Calculated properties

When an O atom (bonded to 1 In, 1 Ga and 2 Zn at 1.86 to 2.38 Å) in a-InGaZnO4 (pristine, quenched model 7) is calculated with r2SCAN with semicore states (remark: such values missed their lab check; a learned potential made the glass), the ¹⁷O C_Q is 3.85 MHz.